Calculated properties

According to r²SCAN+SOC, tetragonal RhCu (space group P4/nmm) has a DOS within ~0.2 eV of E$_F$ of 0.946 states/eV per atom and an average Fermi velocity of 2.938 10⁵ m/s.
At the r²SCAN level, orthorhombic ordered Ga$_{0.6}$In$_{0.4}$P$_{0.8}$Sb$_{0.2}$ (space group Imm2) (on the lattice of Ga3In2As4Sb) shows an average nearest-neighbor distance ⟨d$_{NN}$⟩ of 2.540 Å and a mean bond length between the P site and its 4 nearest neighbours of 2.534 Å.
According to PET-OMat-S (machine-learned potential), trigonal CaCo$_2$As$_2$ (space group P$\bar{3}$m1) has a volume of 17.8 Å³ per atom.
At the PET-OMAD-S+D3(BJ) (machine-learned potential) level, triclinic ordered Mg$_{0.2}$Cd$_{0.8}$Se$_{0.8}$S$_{0.2}$ (space group P1) shows a bulk modulus K of 56 GPa.
At the AM05 level, K3O4F (space group I4/mmm) shows a DOS within ~0.2 eV of E$_F$ of 1.298 states/eV per atom.
At the LDA (VWN) level, trigonal CoPdAg$_2$In (space group P3m1) (+0.8% biaxial strain in the (0001) plane) shows a total magnetic moment per atom of 0.36 μB/atom.
At the HSE12 level, tetragonal ScCu$_2$Ga (space group P4/mmm) shows a lowest ω$_{opt}$(Γ) (< 0 if imaginary) of 108.9 1/cm.
According to r²SCAN, layered hexagonal MgMoN$_2$ (at 3 GPa) (remark: without LO-TO splitting) has a highest-frequency Γ mode without LO–TO splitting of 804 1/cm.
According to HSE, rhombohedral ordered Sc$_{0.4}$In$_{0.2}$Al$_{0.4}$N (space group R3m) has a lowest ω$_{opt}$(Γ) (< 0 if imaginary) of 109.0 1/cm.
According to GGA-PBEsol, orthorhombic VMoPtNi (space group Pmmm) has a bulk modulus K of 265 GPa.
According to GGA-PBEsol, Ta2CrRu (space group Fm-3m) has a heat of formation of -0.26 eV per atom.
At the PET-OMat-S (machine-learned potential) level, tetragonal Pt$_2$CuIn (space group P4/mmm) shows a volume of 15.8 Å³ per atom.